Relaxed structures from a DFT study of Bi on As's site at the As core of the Frank partial of vacancy type in GaAs (F-43m)

They can include metastable forms and reference structures, such as a clean host or a free molecule. Learned potentials proposed many of the starting structures, and made any amorphous part.

The defect in the dipole's cell (As307BiGa308), relaxed in r2SCAN:
616
Lattice="21.3215 -21.2769 -1.8854 20.0624 21.2769 1.9412 0 0 16.0337" pbc="T T T"
As 23.967 -11.875 0.049
Ga 26.286 -11.04 0.027
As 26.291 -8.582 0.032
Ga 28.537 -7.612 0.006
As 33.069 -7.45 0.034
Ga 7.867 -6.638 0.043
As 28.513 -5.204 0.022
Ga 24.011 -4.544 0.041
As 7.917 -4.169 0.032
Ga 30.557 -3.88 0.035
Ga 10.279 -3.607 -0.032
Ga 3.35 -2.958 0.029
As 24.106 -2.11 0.039
Ga 29.545 -1.698 0.035
Ga 26.368 -1.223 0.022
As 3.49 -0.473 0.041
As 37.707 -0.356 0.048
As 19.099 -18.344 0.09
Ga 21.484 -17.58 0.092
As 21.578 -15.117 0.071
Ga 23.935 -14.338 0.058
Ga 16.944 -14.102 0.075
As 17.001 -11.637 0.069
Ga 19.346 -10.948 0.064
Ga 12.431 -10.401 0.077
As 19.38 -8.499 0.062
As 12.447 -7.946 0.088
Ga 21.702 -7.754 0.052
Ga 14.816 -7.388 0.058
Ga 35.274 -6.261 0.052
As 21.711 -5.309 0.053
As 14.848 -4.957 0.061
Ga 17.193 -4.325 0.067
As 35.28 -3.735 0.05
Ga 37.637 -2.852 0.055
As 17.247 -1.906 0.089
Ga 19.562 -1.171 0.069
Ga 12.72 -0.615 0.106
Ga 14.977 2.11 0.236
As 12.64 1.685 0.943
Ga 9.46 7.588 1.797
As 7.354 6.182 1.94
As 14.094 7.659 1.93
As 9.527 10.044 1.883
Ga 11.684 11.34 1.916
Ga 27.451 -14.287 2.033
As 27.469 -11.785 2.04
Ga 29.677 -10.608 2.018
As 29.757 -8.148 2.033
Ga 25.151 -7.766 2.04
Ga 31.892 -6.779 2.041
As 25.153 -5.315 2.042
Ga 27.412 -4.385 2.027
As 31.888 -4.27 2.041
As 4.502 -3.836 2.031
Ga 6.891 -3.169 2.034
Ga 34.055 -2.934 2.047
As 27.731 -1.954 2.03
Ga 23 -1.249 2.048
As 7.164 -0.656 2.025
As 34.065 -0.306 2.04
Ga 4.803 0.314 2.022
Ga 31.874 0.993 2.029
As 22.997 1.178 2.043
Ga 25.303 1.955 2.032
As 4.937 2.815 2.017
As 32.156 3.476 2.02
Ga 7.335 3.598 2.023
Ga 34.539 4.031 2.022
As 25.307 4.361 2.022
Ga 27.651 4.929 2.019
Ga 20.843 5.304 2.031
As 34.65 6.518 2.011
As 27.727 7.362 2.004
As 20.852 7.743 1.994
Ga 30.105 7.866 2.007
Ga 23.165 8.482 1.997
Ga 16.342 8.585 1.964
As 30.126 10.323 1.998
As 23.191 10.925 1.982
As 16.309 11.026 1.951
Ga 25.53 11.606 1.988
Ga 18.615 11.866 1.964
As 25.564 14.054 1.977
As 18.637 14.321 1.955
Ga 20.977 15.103 1.965
As 21.042 17.563 1.958
As 22.663 -18.408 2.104
Ga 17.93 -17.491 2.092
As 25.11 -15.147 2.066
As 18.059 -15.013 2.079
Ga 20.419 -14.277 2.076
As 20.477 -11.814 2.067
As 13.547 -11.335 2.07
Ga 22.813 -11.044 2.055
Ga 15.9 -10.717 2.072
As 22.842 -8.586 2.053
As 15.925 -8.268 2.072
As 8.961 -7.566 2.054
Ga 18.271 -7.623 2.067
Ga 11.31 -6.962 2.063
As 18.298 -5.186 2.07
As 11.326 -4.479 2.068
Ga 20.611 -4.454 2.06
Ga 13.738 -4.123 2.074
As 20.694 -2.017 2.06
As 13.715 -1.732 2.09
Ga 16.089 -1.078 2.087
Ga 38.947 0.453 2.05
As 16.275 1.314 2.111
Ga 18.54 2.092 2.069
As 18.559 4.522 2.053
Ga 13.999 5.266 2.127
As 11.568 4.767 2.59
As 12.762 1.486 3.458
As 10.841 6.908 3.675
Ga 12.9 8.289 3.912
As 12.892 10.719 3.926
As 15.148 14.25 3.944
As 17.501 17.597 3.948
As 19.964 20.875 3.947
Ga 26.271 -11.037 4.045
As 26.281 -8.578 4.047
As 12.45 -7.938 4.044
Ga 28.512 -7.577 4.031
As 33.073 -7.463 4.044
As 28.498 -5.18 4.04
Ga 24.015 -4.546 4.049
Ga 30.554 -3.876 4.043
As 35.279 -3.736 4.049
Ga 3.35 -2.962 4.028
Ga 29.542 -1.695 4.018
Ga 26.371 -1.229 4.045
As 3.494 -0.478 4
Ga 1.155 0.395 3.995
As 30.536 0.5 4.038
Ga 35.357 0.515 4.036
As 26.403 1.151 4.046
Ga 15.06 2.111 4.047
As 8.546 2.61 4.041
As 35.612 3.047 4.03
Ga 3.727 3.651 3.999
As 28.739 4.119 4.042
As 21.929 4.452 4.04
Ga 31.126 4.48 4.037
Ga 24.232 5.194 4.044
Ga 17.44 5.346 4.046
As 31.212 6.938 4.016
Ga 33.575 7.482 4.018
As 24.277 7.624 4.001
As 17.443 7.779 3.988
Ga 26.616 8.278 3.987
Ga 19.74 8.586 3.998
As 26.644 10.711 3.986
As 19.751 11.034 3.975
Ga 29.018 11.251 3.999
Ga 15.133 11.773 3.953
Ga 22.077 11.797 3.983
As 22.12 14.253 3.972
Ga 24.473 14.968 3.982
Ga 17.466 15.129 3.956
Ga 19.869 18.398 3.957
As 19.094 -18.345 4.1
Ga 21.476 -17.583 4.104
As 21.574 -15.119 4.083
Ga 23.929 -14.339 4.073
Ga 16.942 -14.107 4.081
As 23.958 -11.875 4.063
As 17.001 -11.643 4.074
Ga 19.346 -10.95 4.072
Ga 12.438 -10.392 4.059
As 19.381 -8.501 4.069
Ga 21.704 -7.756 4.06
Ga 14.817 -7.38 4.085
Ga 7.858 -6.638 4.058
Ga 35.275 -6.263 4.058
As 21.714 -5.311 4.061
As 14.846 -4.947 4.095
Ga 17.194 -4.33 4.078
As 7.899 -4.166 4.062
Ga 37.636 -2.851 4.062
As 24.108 -2.112 4.054
As 17.257 -1.912 4.067
Ga 19.569 -1.17 4.058
As 37.705 -0.355 4.052
Ga 8.244 0.108 4.147
As 19.581 1.261 4.094
Ga 21.876 2.018 4.051
As 15.177 4.505 4.087
Ga 10.269 -3.648 4.175
Ga 12.713 -0.807 4.153
Ga 11.022 3.085 4.275
As 10.351 -1.231 4.816
Ga 28.616 1.829 4.8
Ga 9.541 7.35 5.786
As 9.59 9.894 5.832
As 7.34 6.15 5.899
As 13.998 7.527 5.94
Ga 11.683 11.318 5.926
Ga 27.485 -14.308 6.045
As 27.485 -11.802 6.036
Ga 29.712 -10.662 5.962
As 29.772 -8.184 6.007
Ga 31.89 -6.779 6.04
Ga 27.41 -4.375 6.049
As 31.889 -4.266 6.047
As 4.468 -3.852 6.04
As 27.749 -1.948 6.047
As 34.126 -0.337 6.048
Ga 4.66 0.338 6.027
Ga 31.935 0.872 6.039
Ga 25.231 1.913 6.042
As 4.94 2.821 5.995
As 32.153 3.412 6.029
Ga 7.367 3.599 6.011
Ga 34.524 4.022 6.034
As 25.353 4.342 6.028
Ga 27.679 5.063 6.025
Ga 20.819 5.293 6.041
As 34.647 6.51 6.025
As 27.714 7.46 6.012
As 20.863 7.735 5.998
Ga 30.109 7.885 6.014
Ga 16.254 8.516 5.981
Ga 23.174 8.482 6.003
As 30.134 10.337 6.006
As 23.191 10.923 5.989
As 16.284 10.98 5.963
Ga 25.534 11.585 5.996
Ga 18.593 11.843 5.975
As 25.562 14.038 5.989
As 18.627 14.305 5.963
Ga 20.969 15.095 5.972
As 21.04 17.557 5.962
As 22.672 -18.407 6.107
Ga 17.928 -17.49 6.102
As 25.127 -15.148 6.072
As 18.055 -15.011 6.089
Ga 20.414 -14.276 6.085
As 20.475 -11.813 6.077
As 13.537 -11.316 6.077
Ga 22.809 -11.042 6.067
Ga 15.899 -10.733 6.079
As 22.84 -8.584 6.065
As 15.927 -8.291 6.078
Ga 25.148 -7.761 6.053
As 8.974 -7.576 6.059
Ga 18.27 -7.63 6.076
Ga 11.359 -7.095 6.077
As 25.153 -5.311 6.055
As 18.295 -5.196 6.079
As 11.412 -4.668 6.084
Ga 20.608 -4.462 6.067
Ga 13.753 -4.032 6.102
Ga 6.835 -3.17 6.062
Ga 34.07 -2.951 6.055
As 20.668 -2.028 6.07
As 13.871 -1.594 6.142
Ga 22.979 -1.261 6.057
Ga 16.216 -1.042 6.088
As 6.92 -0.639 6.082
Ga 38.953 0.451 6.058
As 22.954 1.166 6.054
As 16.087 1.361 6.136
Ga 18.412 2.107 6.081
As 18.519 4.534 6.068
Ga 13.905 5.079 6.074
As 12.105 3.448 6.401
As 10.383 -1.193 7.341
Ga 28.618 1.831 7.273
As 10.691 6.891 7.836
Ga 12.829 8.207 7.933
As 12.873 10.667 7.935
Ga 26.286 -11.04 8.046
Ga 28.537 -7.613 8.027
As 33.068 -7.454 8.049
As 28.513 -5.205 8.041
As 7.915 -4.176 8.045
Ga 10.279 -3.621 7.985
Ga 3.349 -2.959 8.044
Ga 26.368 -1.223 8.04
Ga 8.332 0.209 7.958
Ga 1.151 0.396 8.031
As 30.535 0.5 8.038
As 26.406 1.156 8.036
As 8.578 2.828 8.036
As 35.612 3.044 8.039
Ga 3.742 3.652 7.991
As 28.739 4.125 8.013
As 21.937 4.449 8.036
Ga 31.126 4.481 8.018
Ga 24.238 5.192 8.013
As 31.211 6.939 8.018
Ga 33.571 7.496 8.024
As 24.275 7.622 8.012
As 17.453 7.78 7.981
Ga 26.613 8.274 8.033
Ga 19.747 8.584 7.992
As 26.64 10.706 8.012
As 19.751 11.031 7.981
Ga 29.012 11.247 8.009
Ga 15.111 11.757 7.957
Ga 22.075 11.792 7.99
As 15.141 14.243 7.952
As 22.111 14.246 7.98
Ga 24.46 14.957 7.986
Ga 17.462 15.126 7.963
As 17.501 17.597 7.955
Ga 19.874 18.4 7.964
As 19.986 20.877 7.954
As 19.098 -18.344 8.106
Ga 21.482 -17.58 8.108
As 21.577 -15.117 8.088
Ga 23.934 -14.338 8.074
Ga 16.944 -14.103 8.094
As 23.966 -11.875 8.066
As 17.001 -11.638 8.088
Ga 19.346 -10.949 8.082
Ga 12.43 -10.403 8.094
As 26.291 -8.583 8.051
As 19.38 -8.5 8.081
As 12.447 -7.949 8.107
Ga 21.702 -7.755 8.071
Ga 14.817 -7.397 8.078
Ga 7.866 -6.643 8.058
Ga 35.273 -6.263 8.068
As 21.711 -5.31 8.072
As 14.853 -4.968 8.082
Ga 24.012 -4.544 8.06
Ga 17.197 -4.331 8.086
Ga 30.556 -3.88 8.053
As 35.279 -3.736 8.067
Ga 37.637 -2.853 8.071
As 24.107 -2.11 8.058
As 17.254 -1.912 8.109
Ga 29.544 -1.698 8.052
Ga 19.567 -1.175 8.087
Ga 12.717 -0.616 8.093
As 3.487 -0.475 8.052
As 37.706 -0.357 8.065
Ga 35.357 0.512 8.061
As 19.579 1.256 8.058
Ga 21.875 2.015 8.059
Ga 10.717 4.397 8.145
As 15.127 4.515 8.11
Ga 17.4 5.349 8.076
Ga 14.983 2.11 8.22
As 12.627 1.722 8.818
Ga 9.467 7.57 9.81
As 14.093 7.652 9.935
As 9.53 10.03 9.896
Ga 11.683 11.335 9.93
Ga 27.454 -14.292 10.049
Ga 29.685 -10.622 10.035
As 29.761 -8.159 10.05
Ga 27.411 -4.386 10.045
As 4.5 -3.838 10.046
Ga 6.889 -3.174 10.044
As 27.731 -1.955 10.049
As 7.159 -0.664 10.025
Ga 4.8 0.312 10.03
Ga 31.875 0.993 10.047
As 4.928 2.815 10.009
As 32.155 3.476 10.038
Ga 7.317 3.604 9.995
Ga 34.539 4.031 10.04
As 25.307 4.361 10.04
As 18.563 4.522 10.048
Ga 27.65 4.928 10.037
Ga 20.846 5.304 10.037
As 7.349 6.182 9.95
As 34.65 6.518 10.029
As 27.727 7.361 10.021
As 20.852 7.743 10.008
Ga 30.105 7.865 10.024
Ga 23.165 8.481 10.013
Ga 16.34 8.582 9.978
As 30.125 10.322 10.015
As 23.19 10.924 9.998
As 16.308 11.024 9.966
Ga 25.529 11.605 10.005
Ga 18.614 11.865 9.981
As 25.563 14.051 9.993
As 18.636 14.321 9.971
Ga 20.976 15.102 9.982
As 21.041 17.562 9.974
As 22.667 -18.408 10.117
Ga 17.932 -17.492 10.11
As 25.112 -15.149 10.082
As 18.06 -15.013 10.097
Ga 20.42 -14.278 10.094
As 20.478 -11.815 10.085
As 27.472 -11.789 10.057
As 13.547 -11.335 10.088
Ga 22.814 -11.045 10.073
Ga 15.9 -10.718 10.091
As 22.842 -8.588 10.071
As 15.925 -8.269 10.093
Ga 25.151 -7.767 10.058
As 8.96 -7.566 10.071
Ga 18.271 -7.623 10.085
Ga 11.31 -6.962 10.081
Ga 31.893 -6.785 10.058
As 25.153 -5.316 10.06
As 18.298 -5.187 10.091
As 11.325 -4.479 10.088
Ga 20.612 -4.454 10.078
As 31.889 -4.274 10.058
Ga 13.736 -4.119 10.083
Ga 34.055 -2.936 10.064
As 20.694 -2.018 10.081
As 13.711 -1.725 10.087
Ga 23 -1.249 10.066
Ga 16.087 -1.076 10.098
As 34.065 -0.307 10.057
Ga 38.946 0.453 10.067
As 22.997 1.178 10.064
As 16.26 1.317 10.113
Ga 25.303 1.955 10.05
Ga 18.529 2.093 10.081
Ga 14.011 5.257 10.134
As 11.575 4.745 10.513
As 12.735 1.491 11.329
As 10.851 6.87 11.679
Ga 12.895 8.276 11.915
As 12.891 10.71 11.939
Ga 28.514 -7.581 12.046
Ga 3.352 -2.961 12.043
Ga 29.543 -1.697 12.034
As 3.495 -0.477 12.014
Ga 1.156 0.395 12.01
Ga 15.027 2.122 12.038
As 8.452 2.586 12.007
As 35.613 3.046 12.048
Ga 3.733 3.65 12.009
Ga 17.467 5.35 12.046
As 31.211 6.938 12.034
Ga 33.574 7.482 12.036
As 24.276 7.623 12.018
As 17.447 7.783 12.002
Ga 26.614 8.277 12.004
Ga 19.742 8.589 12.013
As 26.644 10.711 12.003
As 19.752 11.037 11.992
Ga 29.018 11.251 12.016
Ga 15.132 11.771 11.968
Ga 22.078 11.797 11.999
As 15.148 14.249 11.96
As 22.12 14.253 11.989
Ga 24.473 14.967 11.999
Ga 17.466 15.128 11.973
As 17.501 17.597 11.964
Ga 19.869 18.398 11.973
As 19.964 20.875 11.963
As 19.1 -18.345 12.118
Ga 21.485 -17.584 12.122
As 21.577 -15.121 12.101
Ga 23.933 -14.343 12.091
Ga 16.942 -14.107 12.099
As 23.96 -11.878 12.08
As 17.001 -11.642 12.092
Ga 19.346 -10.95 12.089
Ga 26.274 -11.041 12.062
Ga 12.437 -10.389 12.077
As 26.283 -8.581 12.064
As 19.381 -8.5 12.088
As 12.449 -7.935 12.062
Ga 21.704 -7.756 12.077
As 33.075 -7.47 12.059
Ga 14.814 -7.37 12.102
Ga 7.86 -6.634 12.075
Ga 35.275 -6.265 12.074
As 21.714 -5.311 12.079
As 28.5 -5.183 12.056
As 14.841 -4.934 12.111
Ga 24.015 -4.546 12.067
Ga 17.191 -4.324 12.094
As 7.9 -4.161 12.077
Ga 30.555 -3.878 12.059
As 35.28 -3.738 12.066
Ga 37.636 -2.852 12.079
As 24.108 -2.112 12.072
As 17.249 -1.905 12.084
Ga 19.562 -1.166 12.074
Ga 26.371 -1.229 12.063
Ga 12.707 -0.778 12.14
As 37.706 -0.355 12.069
As 30.536 0.5 12.055
Ga 35.357 0.514 12.053
As 26.402 1.152 12.064
As 19.568 1.264 12.11
Ga 21.867 2.019 12.067
Ga 10.897 3.022 12.082
As 28.738 4.118 12.06
As 15.211 4.515 12.083
As 21.923 4.453 12.054
Ga 31.125 4.48 12.055
Ga 24.228 5.194 12.06
Ga 10.269 -3.634 12.193
Ga 8.216 0.086 12.154
As 10.349 -1.212 12.832
Ga 28.616 1.829 12.817
Ga 9.555 7.32 13.805
As 9.599 9.873 13.85
As 7.343 6.142 13.915
Ga 11.686 11.309 13.942
Ga 29.716 -10.667 13.974
As 29.774 -8.188 14.021
Ga 4.657 0.335 14.045
As 4.937 2.818 14.011
As 32.153 3.412 14.046
Ga 7.361 3.594 14.03
As 25.347 4.343 14.046
Ga 27.675 5.063 14.042
As 34.648 6.51 14.043
As 27.713 7.46 14.029
As 14.012 7.57 13.958
As 20.862 7.735 14.015
Ga 30.108 7.886 14.032
Ga 16.271 8.535 13.998
Ga 23.173 8.482 14.02
As 30.133 10.338 14.024
As 23.191 10.923 14.006
As 16.292 10.993 13.979
Ga 25.535 11.586 14.013
Ga 18.6 11.851 13.992
As 25.563 14.039 14.006
As 18.63 14.311 13.98
Ga 20.971 15.098 13.989
As 21.041 17.559 13.978
As 22.681 -18.407 14.129
Ga 17.93 -17.49 14.118
As 25.132 -15.15 14.091
As 18.057 -15.011 14.106
Ga 20.416 -14.277 14.102
Ga 27.491 -14.313 14.065
As 20.476 -11.814 14.094
As 27.488 -11.806 14.053
As 13.537 -11.314 14.094
Ga 22.81 -11.043 14.084
Ga 15.898 -10.729 14.096
As 22.841 -8.585 14.081
As 15.925 -8.285 14.093
Ga 25.149 -7.762 14.069
As 8.974 -7.571 14.077
Ga 18.269 -7.626 14.092
Ga 11.358 -7.086 14.094
Ga 31.892 -6.782 14.055
As 25.154 -5.311 14.071
As 18.292 -5.191 14.095
As 11.41 -4.658 14.1
Ga 20.605 -4.459 14.083
Ga 27.411 -4.376 14.063
As 31.889 -4.269 14.063
Ga 13.747 -4.008 14.115
As 4.465 -3.852 14.057
Ga 6.832 -3.173 14.081
Ga 34.07 -2.952 14.071
As 20.664 -2.025 14.086
As 27.75 -1.949 14.063
Ga 22.975 -1.259 14.073
Ga 16.206 -1.029 14.104
As 6.913 -0.645 14.105
As 34.126 -0.338 14.065
Ga 38.956 0.451 14.075
Ga 31.934 0.872 14.056
As 22.948 1.168 14.069
As 16.055 1.375 14.148
Ga 25.227 1.914 14.057
Ga 18.39 2.111 14.094
Ga 34.524 4.022 14.051
As 18.516 4.537 14.087
Ga 13.995 5.148 14.075
Ga 20.816 5.292 14.06
As 13.856 -1.564 14.152
Bi 12.126 3.233 14.407
Ga 28.617 1.831 15.29
As 10.384 -1.174 15.362
As 10.697 6.887 15.874
Ga 8.318 0.209 15.985
Ga 3.757 3.65 16.019
As 28.738 4.125 16.029
Ga 31.125 4.482 16.034
Ga 24.233 5.192 16.032
As 31.211 6.94 16.034
Ga 33.571 7.497 16.04
As 24.274 7.623 16.03
As 17.454 7.78 16.001
Ga 12.832 8.209 15.962
Ga 26.613 8.275 16.05
Ga 19.747 8.584 16.01
As 12.874 10.669 15.956
As 26.641 10.708 16.029
As 19.753 11.032 15.998
Ga 29.012 11.25 16.026
Ga 15.113 11.759 15.975
Ga 22.076 11.793 16.007
As 15.142 14.244 15.969
As 22.111 14.247 15.997
Ga 24.46 14.957 16.003
Ga 17.463 15.127 15.981
As 17.503 17.599 15.972
Ga 19.876 18.401 15.981
As 19.989 20.878 15.972
Ga 1.155 0.397 16.051
As 30.534 0.5 16.055
Ga 35.358 0.513 16.077
As 26.404 1.156 16.051
As 19.571 1.26 16.069
Ga 21.869 2.017 16.073
As 8.538 2.813 16.076
As 35.613 3.044 16.055
As 15.139 4.522 16.143
As 21.93 4.451 16.058
Ga 17.411 5.348 16.109
Ga 10.667 4.407 16.297
